DFT results

According to vdW-DF3-opt1, tetragonal Ag2CuNTe4 (No. 113) has an E_f of 0.34 eV atom⁻¹.